According to HSE06 hybrid DFT, Al4AsP3S8Se8 (C2) has a calculated band gap of 2.48 eV.